Simulation summary

According to a learned potential, on a structure that the potential relaxed and DFT didn't, rhombohedral I3 In1 V1 [R-3, No. 148] has an equilibrium volume V0 from ML force field relaxation only (no DFT relaxation) of 36.56 Å^3/atom, a ΔEf with both energy and relaxation from an ML potential instead of DFT of -0.581 eV per atom and a ML-potential decomposition energy (negative if stable, structure relaxed by the potential and not by DFT) of 76 meV per atom.
According to a learned potential, on a structure that the potential relaxed and DFT didn't, orthorhombic Bi2 Ca1 O6 [Pnma, No. 62] has an equilibrium volume V0 from ML force field relaxation only (no DFT relaxation) of 13.44 Å^3/atom, a ΔEf with both energy and relaxation from an ML potential instead of DFT of -1.458 eV per atom and a ML-potential decomposition energy (negative if stable, structure relaxed by the potential and not by DFT) of 24 meV per atom.